{"compound": "amorphous In-Ga oxide (In:Ga = 1:5)", "system": "Ga atom (bonded to 4 O; 3.83 Å from the defect) at an O vacancy holding one H (charge +1; as H on metal; the missing O was bonded to 3 Ga; nearest metals Ga at 2.0 Å, Ga at 2.2 Å, Ga at 2.7 Å, Ga at 3.0 Å and Ga at 3.3 Å)", "method": "LAK on r²SCAN geometries", "remark": "such values missed their lab check; a learned potential made the glass; includes a lasting rearrangement of the glass", "quadrupole coupling C_Q of ⁷¹Ga [MHz]": -19.0}
{"compound": "B in place of one Co atom 4.1 Å below the Al/Co-terminated CoAl(110) surface", "method": "RPBE on rescaled rev-vdW-DF2 geometries", "remark": "the same calculation in rev-vdW-DF2 missed its lab check on pure metals; run without spin, though it may be magnetic", "substitution energy (B taken from gaseous BH3 minus 3/2 H2, Co returned to ferromagnetic solid Co) [eV]": 2.05}
{"compound": "amorphous Si₂₈B₆P₄O₇₅ (BPSG, 3 B : 2 P : 14 Si)", "system": "reaction P-O + H2O → P-OH + H-O of one molecule with one P-O bond, at a representative 1.56 Å P–O bond, attacked P coordinated by 4 O, leaving O by 1 P and 1 Si, P–O–Si angle 151°", "method": "transition-state theory on r²SCAN+rVV10", "remark": "not checked against measurements; the glass is a bond-switching model; other bonds change too; the highest of 2 saddles; the H passes by way of another atom; a higher saddle may lie on the way; no tunnelling or back reaction", "log10 of the rate per bond in s⁻¹ (in equilibrium with the gas at 1 bar, 400 °C)": -4.2, "log10 of the rate per bond in s⁻¹ (in equilibrium with the gas at 1 bar, 900 °C)": -0.2}
{"compound": "Y(MeCp)3 adsorbed on hydroxylated α-Al2O3(0001), with 15.3 bridging OH per nm²", "system": "molecularly adsorbed at 0.73 per nm²", "method": "rev-vdW-DF2//r²SCAN+rVV10", "remark": "not checked against measurements", "adsorption energy (negative if bound) [eV]": -0.79}
{"compound": "SiBr₂ on Si-terminated Mo₅Si₃(110)", "method": "r²SCAN+rVV10//rev-vdW-DF2", "remark": "the same calculation in rev-vdW-DF2 missed its lab check on binding energies", "harmonic free energy of adsorption at 10 Pa (200 °C) [eV]": -1.62, "harmonic free energy of adsorption at 10 Pa (300 °C) [eV]": -1.35, "harmonic free energy of adsorption at 10 Pa (400 °C) [eV]": -1.09}
{"compound": "zinc-blende InAs", "space_group": "F-43m", "system": "Si on In's site, charge +1", "method": "PBEsol", "remark": "the host's gap nearly or wholly closes in this functional", "stretching force constant between Si and As (the 4 nearest As) [eV/Å²]": 5.1}
{"compound": "methylated amorphous SiO₂ as a model for SiOCH, with 2.8 Si–CH₃ nm⁻² and 1.4 OH nm⁻²", "system": "reaction O-H* + HfCp(NMe2)3 → O-Hf(NMe2)3* + CpH (HfCp(NMe2)3 = (cyclopentadienyl)tris(dimethylamido)hafnium), lateral cell area 1.45 nm², under 10 Pa of gas", "method": "transition-state theory on ωB97M-V//r²SCAN+rVV10", "remark": "r2SCAN+rVV10 missed its lab check on sticking probabilities; one patch of a glass that a learned potential made; the slab may have a lower form; with estimated vibrations", "log10 of the net rate per site in s⁻¹, ignoring competing reactions (150 °C)": -6.2, "log10 of the net rate per site in s⁻¹, ignoring competing reactions (250 °C)": -5.7, "log10 of the net rate per site in s⁻¹, ignoring competing reactions (350 °C)": -5.3, "log10 of the net rate per site in s⁻¹, ignoring competing reactions (450 °C)": -5.0}
{"compound": "amorphous Si₃N₄ substrate covered with NH₂ at 4.3 per nm² and NH at 4.3 per nm²", "system": "etch step (*N)3Si(NH2) + HF(g) + H2O(g) → (*N)3SiF + H2O(g) + NH3(g) (HF replacing NH2, with H2O as the proton's relay), scission of the 1.72 Å bond at the Si with starting Si-N bonds of 1.72, 1.75, 1.77 and 1.77 Å, in-plane cell area 1.16 nm²", "method": "rev-vdW-DF2//r²SCAN+rVV10", "remark": "r2SCAN+rVV10 missed its lab check on barriers; a barrierless path may exist; a higher saddle may lie on the way; its edge-sharing tetrahedra may be unusually reactive; one patch of a glass that a learned potential made; one site of one small amorphous model; the saddle covers only a later part of the step; the saddle covers only part of the step; the surface is metastable, as it has a lower form", "reverse barrier (from the adsorbed products) [eV]": 1.25}
{"compound": "wurtzite GaN", "space_group": "P63mc", "system": "Zn on Ga's site, charge 0, spin 1/2, about Cs symmetry, nucleus: N with 3 Ga at 1.94 to 1.95 Å and 1 Zn at 2.15 Å, with the most spin", "method": "r²SCAN on HSE06 geometries", "remark": "in a test radical the isotropic part was over 25% off the all-electron value", "isotropic ¹⁴N hyperfine coupling a [MHz]": 18.3, "axial ¹⁴N hyperfine coupling b (A∥ = a + 2b) [MHz]": 13.1}
{"compound": "Ir(CH₂CHCH₂)(CO)₃* → Ir(CH₂CCH₂)(CO)₃* + H* on Ir(111)", "method": "RPBE//rev-vdW-DF2", "remark": "the barrier may be far too high, as the path may not begin at the reactant's lowest pose; it probably has a faster way to split", "energy of the transition state relative to the gas-phase reactant [eV]": -1.27}
{"compound": "amorphous In-Ga-Zn oxide (In:Ga:Zn = 1:1:2)", "system": "O atom (bonded to 1 In and 2 Zn; 3.74 Å from the defect) at an O vacancy holding one H (charge -1; as H on metal; the missing O was bonded to 1 Ga and 2 Zn; nearest metals Ga at 1.8 Å, Zn at 2.0 Å, Zn at 2.6 Å, Zn at 3.2 Å and Zn at 3.7 Å)", "method": "HSE06 on r²SCAN geometries", "remark": "such values missed their lab check; a learned potential made the glass; it may ionize in a larger cell; metals trap two of the electrons, and in HSE06 such forms are almost never as stable as charge +1; includes a lasting rearrangement of the glass", "quadrupole coupling C_Q of ¹⁷O [MHz]": 3.10}
{"compound": "O dangling bond (backed by two Hf) near the interface of amorphous HfO₂ on monolayer WSe₂", "system": "1.1 Å from interface 1 on the amorphous HfO₂ side", "method": "TASK", "remark": "one site in one model; shallow levels aren't counted; a metastable neutral radical may be missing", "stable charge across the gap of monolayer WSe2 [e]": -1}
{"compound": "amorphous Ga-Zn-O with Ga:Zn = 2:1", "system": "Zn atom (bonded to 4 O; 3.81 Å from the defect) at an O vacancy holding two H (charge 0; as two H on metals; the missing O was bonded to 3 Ga; nearest metals Ga at 1.6 Å, Ga at 2.2 Å, Ga at 3.1 Å, Zn at 3.2 Å and Ga at 3.3 Å)", "method": "LAK on r²SCAN geometries", "remark": "such values missed their lab check; a learned potential made the glass", "quadrupole coupling C_Q of ⁶⁷Zn [MHz]": 22.1}
{"compound": "heavily magnesium-doped GaN (P63mc, 2.78% of the gallium replaced, 1.2×10²¹ dopant atoms/cm³)", "system": "periodically doped with neutral impurities, r2SCAN cell parameters from before doping, excluding SOC", "method": "LAK on r²SCAN geometries", "remark": "not checked against measurements", "Fermi level below the valence band edge (undoped host with as many holes in jellium) [eV]": 0.159}
{"compound": "a-In₂O₃", "system": "O atom (bonded to 4 In; 3.45 Å from the defect) at interstitial H (charge -1; as a hydroxyl; nearest metals In at 2.6 Å, In at 2.7 Å, In at 2.7 Å, In at 2.8 Å and In at 2.9 Å)", "method": "LAK on r²SCAN geometries", "remark": "such values missed their lab check; a learned potential made the glass; it may ionize in a larger cell; metals trap two of the electrons, and in HSE06 such forms are almost never as stable as charge +1", "quadrupole coupling C_Q of ¹⁷O [MHz]": 2.17}
{"compound": "pristine RuAl(110)", "system": "Cl atom (bonded to W) of intact adsorbed WCl5, surface coverage 1.00 nm⁻²", "method": "PBEsol ΔSCF on r²SCAN+rVV10 geometries", "remark": "not checked against measurements; at best metastable, as a reacted form is lower; a charge-transfer final state, so the main line may lie higher", "core-level Cl 2p3/2 binding-energy shift (relative to Cl bonded to H in gaseous HCl, after adding the adsorbate-free surface's work function) [eV]": -5.06}
{"compound": "InGaZnO₄ (amorphous, low density, 5.24 g/cm³)", "system": "O atom (bonded to 1 Ga and 3 Zn; 3.36 Å from the defect) at an O vacancy (charge 0; the missing O was bonded to 1 In, 1 Ga and 1 Zn; nearest metals Zn at 1.7 Å, In at 1.7 Å, Ga at 2.8 Å, In at 3.1 Å and Ga at 3.3 Å)", "method": "LAK on r²SCAN geometries", "remark": "such values missed their lab check; a learned potential made the glass", "quadrupole coupling C_Q of ¹⁷O [MHz]": 0.91}
{"compound": "Al(Me-amd)(CH₃)* → Al(CH₃)* + Me-amd* on Al/Ni-terminated NiAl(110)", "system": "Me-amd: N,N'-dimethylacetamidinate", "method": "rev-vdW-DF2", "remark": "this method missed its lab check; DFT didn't follow the whole path", "activation barrier from the adsorbed reactant [eV]": 0.55}
{"compound": "gaseous tetrakis(dimethylamido)titanium (Ti(NMe2)4)", "system": "Ti atom (bonded to 4 N), molecule in vacuo", "method": "HSE06 ΔSCF on r²SCAN+rVV10 geometries", "remark": "its calibration, in a metal, may not carry over; less sure for a transition metal in a compound", "core-level Ti 2p3/2 binding energy (from the vacuum level, calibrated to one measured line) [eV]": 460.57}
{"compound": "gas-phase EI fragmentation pathway MoSF + e⁻ → MoS + F⁺ + 2e⁻", "method": "CCSD(T)//ωB97X-D3(BJ)", "remark": "not checked against measurements; some of this molecule's thresholds have a large triples correction", "thermochemical threshold energy at 0 K [eV]": 23.03}
{"compound": "CH₃CH(CH₃)CH₃(ads) on Ru(10-15)", "method": "detailed balance with unit sticking on optB88-vdW//rev-vdW-DF2", "remark": "the same calculation in rev-vdW-DF2 missed its lab check on binding energies", "log10 of the desorption rate constant in s⁻¹ (200 °C)": 8.2, "log10 of the desorption rate constant in s⁻¹ (300 °C)": 9.5, "log10 of the desorption rate constant in s⁻¹ (400 °C)": 10.4}
{"compound": "amorphous HfO2 with 6.7 OH per nm²", "system": "tetrakis(tert-butoxo)hafnium adsorbed on a full inhibitor layer of acetylacetone (enol) (bound by Hacac + OH* → C5H7O2* + H2O; 3.3 per nm²), 1.19 nm² cell", "method": "r²SCAN+rVV10", "remark": "crowded by its periodic images; one patch of a glass that a learned potential made", "shortest distance from the molecule's H to an inhibitor's H [Å]": 2.04, "height of the precursor's Hf above the undisturbed layer's top heavy atom [Å]": 2.4, "net Bader charge of the adsorbed molecule [e]": 0.00}
{"compound": "cubic scandium trialuminide (Al₃Sc)", "space_group": "Pm-3m", "system": "free-standing 0.43 nm thick (110) film, 3-atomic-layer slab, Al termination on both surfaces, 300 K, current ∥ [001], atomic-sphere projection", "method": "r²SCAN", "remark": "magnetic here, unlike the bulk, perhaps spuriously; functionals differ widely on its moments", "share of the ballistic conductance (layer 1 from the top, Al) [%]": 17.4, "share of the ballistic conductance (layer 2 from the top, Al/Sc) [%]": 65.1}
{"compound": "monoclinic P21/c Hf₀.₅Zr₀.₅O₂ with 6.25% cation-site Al doping and 1.56% of O sites vacant for charge compensation", "system": "epitaxial constraint: polar phase (001), biaxial strain +2%, orientation of lowest energy for this phase, 1 SQS, Hf₁₅Zr₁₅Al₂O₆₃", "method": "HSE06 on r²SCAN+rVV10 geometries", "remark": "not checked against measurements", "calculated band gap (counting any defect levels) [eV]": 5.40}